a regular O atom (as a self-trapping site) near the interface of amorphous Al2O3 on amorphous InGaZn4O7, 5.6 Å into the amorphous InGaZn4O7 from interface 1, at a site bonded to 1 In + 2 Zn | r²SCAN (remark: one site in one model; shallow levels aren't counted) | most stable charge state over the full EF range of the a-InGaZn4O7 bandgap 0.00 e